Task: estimate the ωB97M-V//r²SCAN+rVV10 result for the reaction Ru(C5H5)* + H2 → RuH(C5H5)* + H* (with that H on an atom that held the fragment) on amorphous Ta2O5, 4.7 OH per nm², after the RuCp2 reaction O-H* + RuCp2 → O-Ru(C5H5)* + CpH (1.27 nm² cell) (remark: not checked against measurements; one patch of a glass that a learned potential made; the slab has a lower form).
Answer: transition-state energy (relative to the separated reactants) 0.78 eV and reaction energy (from the separated reactants to the adsorbed products) -0.03 eV

Task: estimate the optB88-vdW//r²SCAN+rVV10 result for the reaction [C4H9S]* + MoO2Br2 → Br* + [C4H9S]MoO2Br at a full inhibitor layer of butanethiol (bound by BuSH → C4H9S* + ½ H2; 6.1 per nm²) on clean tungsten (110) surface (1.48 nm² cell) (remark: not checked against measurements; from a constrained structure, not a true saddle; the top may be a constrained point on the way into the layer).
Answer: transition-state energy (relative to the separated reactants) 2.44 eV

Q: What does optB88-vdW//r²SCAN+rVV10 give for the reaction HfCp(NMe2)3 → Hf(C5H5)(NMe2)2* + NMe2* (HfCp(NMe2)3 = (cyclopentadienyl)tris(dimethylamido)hafnium) at a full inhibitor layer of 1-octanethiol (bound by OctSH → C8H17S* + ½ H2; 5.7 per nm²), less one molecule per cell, on bare Ru(0001) (1.57 nm² cell) (remark: not checked against measurements; from a constrained structure, not a true saddle; the inhibitors move aside, over an unknown barrier; the reference layer relaxed to a lower form)?
A: The transition-state energy (relative to the separated reactants) is 5.15 eV, the activation barrier (from the adsorbed state) is 5.95 eV and the shift of the transition-state energy by the inhibitor (inhibited less uninhibited surface, each at its best site) is 6.85 eV.

Q: What does rev-vdW-DF2//r²SCAN+rVV10 give for the reaction [C2H4S2]H* + Hf(NMe2)4 → [C2H4S2]Hf(NMe2)3* + HNMe2 (Hf(NMe2)4 = tetrakis(dimethylamido)hafnium) at a full inhibitor layer of 1,2-ethanedithiol (bound by ethanedithiol + OH* → C2H5S2* + H2O; 3.3 per nm²), less one molecule per cell, on amorphous HfO2 with 6.7 OH per nm² (1.19 nm² cell) (remark: not checked against measurements; one patch of a glass that a learned potential made)?
A: The transition-state energy (relative to the separated reactants) is -0.65 eV, the reaction energy (from the separated reactants to the adsorbed products) is -1.30 eV and the reaction energy (from the separated reactants to the separated products) is -0.71 eV.

Task: estimate the rev-vdW-DF2//r²SCAN+rVV10 result for the reaction Ru(tmm)(CO)3 → Ru(tmm)(CO)2* + CO (Ru(tmm)(CO)3 = tricarbonyl(trimethylenemethane)ruthenium) at a full inhibitor layer of octylphosphonic acid (bound by OctPO3H2 + OH* → PC8H18O3* + H2O; 4.1 per nm²), less one molecule per cell, on amorphous SiO2 with 4.1 OH per nm² (1.45 nm² cell) (remark: not checked against measurements; a higher saddle may lie on the way; from a constrained structure, not a true saddle; one patch of a glass that a learned potential made; the reference layer relaxed to a lower form; the slab has a lower form).
Answer: transition-state energy (relative to the separated reactants) 2.02 eV, activation barrier (from the adsorbed state) 2.54 eV and shift of the transition-state energy by the inhibitor (inhibited less uninhibited surface, each at its best site) 0.94 eV

Q: What does rev-vdW-DF2//r²SCAN+rVV10 give for the reaction [C2H3O2]* + Ta(NMe2)5 → NMe2* + [C2H3O2]Ta(NMe2)4* (Ta(NMe2)5 = pentakis(dimethylamido)tantalum) at a full inhibitor layer of acetic acid (bound by AcOH → C2H3O2* + ½ H2; 5.2 per nm²), less one molecule per cell, on bare TaN(100), cubic phase, distorted (1.54 nm² cell) (remark: not checked against measurements; from a constrained structure, not a true saddle; its electronic state is in doubt; the ideal slab's distortion is peculiar to this cell)?
A: The transition-state energy (relative to the separated reactants) is 2.30 eV and the activation barrier (from the adsorbed state) is 3.23 eV.

Task: estimate the r²SCAN+rVV10 result for the reaction Ru(EtCp)2 → C14H17Ru* + H* (by C-H scission; Ru(EtCp)2 = bis(ethylcyclopentadienyl)ruthenium) on clean rhodium (111) surface (0.99 nm² cell) (remark: this method missed its lab check on barriers; a higher saddle may lie on the way; crowded by its periodic images; r2SCAN+rVV10's magnetism here may be an artefact).
Answer: transition-state energy (relative to the separated reactants) -1.86 eV

Task: estimate the r²SCAN+rVV10 result for the reaction [C4H9S]* + ZnEt2 → Et* + [C4H9S]ZnEt (ZnEt2 = diethylzinc) at a full inhibitor layer of butanethiol (bound by BuSH → C4H9S* + ½ H2; 5.9 per nm²) on clean molybdenum (110) surface (1.54 nm² cell) (remark: not checked against measurements; from a constrained structure, not a true saddle; the products lie above the transition state; the top may be a constrained point on the way into the layer).
Answer: transition-state energy (relative to the separated reactants) 1.86 eV

Q: What does r²SCAN+rVV10 give for the reaction Ru(acac)2(CO)2 → Ru(acac)2(CO)* + CO (Ru(acac)2(CO)2 = bis(acetylacetonato)dicarbonylruthenium) on amorphous TiO2 with 4.1 OH per nm² (1.46 nm² cell) (remark: this method missed its lab check on barriers; one patch of a glass that a learned potential made)?
A: The transition-state energy (relative to the separated reactants) is 0.25 eV and the largest barrier from a minimum on the path itself is 1.83 eV.

Task: estimate the rev-vdW-DF2//r²SCAN+rVV10 result for the reaction O-H* + MoCl5 → O-MoCl4* + HCl at a full inhibitor layer of 1,2-ethanedithiol (bound by ethanedithiol + OH* → C2H5S2* + H2O; 2.7 per nm²) on a-Al2O3 (7.2 OH/nm²) (1.11 nm² cell) (remark: not checked against measurements; an unconfirmed saddle; one patch of a glass that a learned potential made; the slab has a lower form).
Answer: transition-state energy (relative to the separated reactants) 0.53 eV and shift of the transition-state energy by the inhibitor (inhibited less uninhibited surface, each at its best site) 1.54 eV

Q: What does optB88-vdW//r²SCAN+rVV10 give for the reaction MoCl5 → MoCl4* + Cl* at a full inhibitor layer of aniline (bound by aniline → C6H6N* + ½ H2; 2.4 per nm²), less one molecule per cell, on clean tantalum (110) surface (1.23 nm² cell) (remark: not checked against measurements; its electronic state is in doubt)?
A: The transition-state energy (relative to the separated reactants) is -6.26 eV, the activation barrier (from the adsorbed state) is 0.35 eV and the reaction energy (from the separated reactants to the adsorbed products) is -6.40 eV.

Task: estimate the ωB97M-V//r²SCAN+rVV10 result for the reaction O-H* + Ru(EtCp)2 → O-Ru(EtCp)* + EtCpH (Ru(EtCp)2 = bis(ethylcyclopentadienyl)ruthenium) at a full inhibitor layer of aniline (bound by aniline + OH* → C6H6N* + H2O; 3.3 per nm²), less one molecule per cell, on hydroxylated hexagonal La2O3(0001), with 10.0 OH per nm² (1.20 nm² cell) (remark: not checked against measurements; the slab has a lower form; the surface has many forms, and lower ones may exist).
Answer: transition-state energy (relative to the separated reactants) 2.06 eV, activation barrier (from the adsorbed state) 3.20 eV and shift of the transition-state energy by the inhibitor (inhibited less uninhibited surface, each at its best site) 0.25 eV